DFT results

interstitial O atom in the vicinity of the a-HfO2/a-InGaZn4O7 interface, 1.6 Å into the amorphous HfO2 from interface 2, bonded to 1 O at charge +2, bonded to 1 Hf + 1 In + 2 Zn at charge -2 by TASK (remark: one site in one model; shallow levels aren't counted; the defect moves or rebonds away from this site; its depth differs with its charge) → stable charge state at the a-InGaZn4O7 VBM 2 e, equilibrium defect charge in the n-type limit, E_F = E_C of amorphous InGaZn4O7 -2 e
interstitial Cu atom in the vicinity of the a-Al2O3/a-InGaZn4O7 interface, 1.8 Å into the amorphous Al2O3 from interface 1, bonded to 4 O at charge +3, bonded to 4 O at charge +1 by hybrid DFT (HSE06) (remark: one site in one model; shallow levels aren't counted) → stable charge state at the a-InGaZn4O7 VBM 3 e, equilibrium defect charge in the n-type limit, E_F = E_C of amorphous InGaZn4O7 1 e